Calculated properties

Task: estimate the GGA-PBE result for InScSi₂O₇ (C2, #5) (+0.75% [010]/[001] shear strain).
Answer: hole conductivity effective mass (directional harmonic mean) 2.507 m0

Q: What does PBE+D3(BJ) give for ordered Al₂Se₁.₅Te₁.₅ (P2/m, #10) ((001) plane strained biaxially by +1%)?
A: The longest center-to-vertex distance in the Se coordination polyhedron is 2.850 Å and the εzz (z normal to the (001) plane) is -0.607 %.